* MoPdPb2O6 (P21/m, No. 11): r2SCAN+rVV10 mean atomic volume 16 Å3/atom
* SbTe5 (C2): r2SCAN+D4 total magnetic moment per atom 0.0 μB per atom
* InPd8B (P3m1, No. 156): DFT-PBEsol mean atomic volume 14 Å3/atom
* Nd2Ge2O7 (Fd-3m), (331) surface: DFT (r2SCAN) (remark: may be polar) surface formation energy 1.2 J/m2
* Co2FeMn (Fm-3m, No. 225), (331) surface plane: DFT (r2SCAN) surface formation energy 2.8 J/m2
* AlLi3As2 (Cmce, No. 64): DFT (r2SCAN) mass per unit volume 3.05 g/cm³, formation energy with respect to competing phases -71 meV per atom, cohesion energy 3.17 eV atom⁻¹; vs measured: AlLi3As2 (orthorhombic, Ibca): density = 3.048 g/cm³ (calculated from lattice parameters, X-ray)
* AlNi5Ge3 (P63/mcm, No. 193): DFT (r2SCAN) total magnetic moment per atom 0.0 μB per atom
* V7TaAlGd7O32 (Fmm2, No. 42): hybrid DFT (HSE06) mass per unit volume 5.65 g/cm³, formation energy with respect to competing phases 59 meV per atom